- In2Sr6O (space group Fm-3m, cubic): DFT (r2SCAN) hydrostatic bulk modulus 27.4 GPa
- Ir3Ru (space group I4/mmm, tetragonal): DFT (r2SCAN) (remark: metallic, and in good metals electrons carry most of the heat) electronic thermal conductivity by Wiedemann Franz at 300 K 130 W/(m K), bulk over shear modulus 1.50, longitudinal sound speed 5.90 km/s, transverse sound speed 3.51 km/s, mean sound speed 3.88 km/s, Debye temperature 479 K, minimum lattice thermal conductivity 1.2 W/(m K)